First-principles data

aluminum-assisted abstraction MoO₂F₂* + Al* → MoO₂F* + AlF* on Mo(110) precovered with 14.3 Al per nm², in-plane cell area 1.12 nm²
functional: RPBE//rev-vdW-DF2
remark: an adsorbed state may be short-lived; it may split as it lands; the path may rise further; only an estimate, as no saddle converged; further bonds break past the saddle
ΔE‡ from the separately adsorbed reactants: 0.47 eV

α-cristobalite SiO2(101) with 4.9 single silanols per nm², band of the Hf-O stretch of OH bonded to Hf (mixed with the bend of OH bonded to Hf; the lower in wavenumber of 2 such; 2 modes per cell) at the reacting site before the step Hf-O-H* + ZrCl4 → Hf-O-ZrCl3* + HCl (earlier: HfCl4 binds at O-H and loses Cl as HCl, then H2O replaces the grafted group's Cl with OH, releasing HCl (three times)), 1.6 nm² cell
functional: r2SCAN+rVV10
remark: such values missed their lab check in r2SCAN+rVV10
harmonic band position averaged over modes with intensities as weights: 546 cm⁻¹
harmonic frequency with H replaced by D: 497 cm⁻¹